Computed values

- reaction of HCl with Ge(OH)$_3$–OSi(OH)$_3$ (model compound for oxidized SiGe) that cleaves the Ge–O linkage in aqueous solution, associative route in 1 M pre-associated etchant with 3 extra explicit solvent waters: PBE0-D3(BJ)/SMD//B3LYP-D4 (remark: this method missed its lab check; the change with temperature is unreliable) log10 of the Eyring rate constant per bond (s⁻¹) at 80 °C and 1 M preassociated etchant 7.3
- hydroxylated (0001) surface of α-quartz SiO$_2$ (geminal silanols, 9.7 OH/nm²), ordered monolayer of the aminosilane C8H21NSi (O-H* + R-SiMe2(NMe2) → O-SiMe2R* + HNMe2, R = butyl), 1.95 molecules per square nanometre, with 2 in the computational cell: rev-vdW-DF2 N$_{gauche}$ in the tails 0 per cell, average number of bonds anchoring the adsorbate to the surface 1 per molecule, average length of the bonds between the molecule's silicon and surface oxygen 1.71 angstrom
- gaseous MoCl3(PMe3)2⁻, triplet, anion of: trichlorobis(trimethylphosphine)molybdenum: ωB97X-D3(BJ) narrowest Cl–Mo–P angle 83 degrees, largest Cl–Mo–P bond angle 165 degrees, angle subtended at Mo by two P atoms 93 degrees
- Si dangling bond (backed by one Ge, one O and one Si) with Sb in place of the Si near the interface of HfO2/SiO2 on Si0.75Ge0.25(001) strained to Si, 0.6 Å into Si$_{0.75}$Ge$_{0.25}$ from interface 1 (top (001) face of Si$_{0.75}$Ge$_{0.25}$, in contact with SiO$_2$): DFT-r2SCAN (remark: one site in one model; not checked against measurements) passivation reaction energy (negative if exothermic) exchanging atoms with rhombohedral Sb and Si (Fermi level at mid-gap of Si0.75Ge0.25) 0.20 eV
- diffusion of the Si vacancy along the coincidence interface of Si-terminated CoSi2(111) with N-terminated WC-type TaN(0001), 7:12 coincidence cell, rotation angle 10.9°, TaN strained by -2.2% and -2.2%: DFT-r2SCAN (remark: this method missed its lab check; an idealized interface; a lower structure may exist; the clean interface may be only metastable) E$_{seg}$ relative to the same defect in bulk CoSi$_2$ (negative = bound) -1.40 eV
- TiBr$_4$/SiCl$_4$/H$_2$ thermal ALD process for TiSi$_2$ on Si-terminated C54 TiSi$_2$(111), doses: 10 Pa for 2 s then 100 Pa for 10 s then 100 Pa for 10 s, with 5 s purges: a mean-field microkinetic model on RPBE//rev-vdW-DF2 (worse than guessing on published processes) (remark: this model missed its lab check; saturation is unsure, as dense layers rebuild the surface; no growth of TiSi2; that may be false, as this functional puts deposition too far uphill) net GPC (Si, 400 °C) 0.00 atoms/nm², net GPC (Ti, 400 °C) 0.00 atoms/nm²
- loss of one O atom from adsorbed CH$_3$CH(CH$_3$)NC(CH$_3$)NC(CH$_3$)$_2$O to the Cu(111) surface, leaving CH$_3$CH(CH$_3$)NC(CH$_3$)NC(CH$_3$)CH$_3$* and O*: harmonic transition-state theory on optB88-vdW//rev-vdW-DF2 (remark: the same calculation in rev-vdW-DF2 missed its lab check on barriers) log10 of the forward rate constant in s⁻¹ at 200 °C 4.0, log10 of the forward rate constant in s⁻¹ at 300 °C 5.7, log10 of the forward rate constant in s⁻¹ at 400 °C 7.0, log10 of the backward rate constant in site⁻¹ s⁻¹ at 300 °C and unit coverages 13.1
- amorphous InGaZnO4 of low density (5.53 g/cm³), Zn atom (bonded to 4 O; 3.55 Å from the defect) at interstitial H (charge +1; as a hydroxyl; nearest metals Zn at 2.4 Å, Ga at 2.5 Å, Ga at 2.5 Å, In at 2.6 Å and In at 3.0 Å): DFT-r2SCAN (remark: such values missed their lab check; a learned potential made the glass) ⁶⁷Zn quadrupolar coupling constant C_Q 19.9 MHz, asymmetry parameter η of the electric field gradient tensor 0.39
- gas-phase dissociative electron attachment e⁻ + CH2(SiMe3)2 → (CH3)3SiCHSi(CH3)3⁻ + H, parent molecule: bis(trimethylsilyl)methane: r2SCAN-D4//ωB97X-D3(BJ) (remark: not checked against measurements) thermochemical onset at 0 K 2.62 eV
- HfSiO4 (I41/amd), P on Si's site, net spin 0 μB at charge +1 and 1 μB at charge 0: DFT-r2SCAN (remark: one charge is never the lowest (negative U); from an extrapolated curve; such values missed their lab check) Franck–Condon shift d$_{FC}$ in charge state 0, from the geometry of charge state +1 2.67 eV, Huang–Rhys S of the final charge state 0 after a vertical transition at the geometry of charge state +1 59
- Pd16S7 (I-43m), r2SCAN structure: PBEsol + Boltzmann transport with a constant mean free path (remark: the same calculation in r2SCAN missed its lab check) low-field ordinary Hall constant at 295 K (positive if hole-like) 4.96 ×10⁻¹⁰ m³/C
- O vacancy in the vicinity of the a-InGaZnO$_4$/a-HfO$_2$ interface, 1.0 Å from interface 1 on the amorphous InGaZnO$_4$ side: TASK (remark: one site in one model; a metastable level in HSE06; the glass itself may hold the carrier; the same calculation in HSE06 missed its lab check) (+1/0) charge transition level above the a-InGaZnO$_4$ VBM 1.68 eV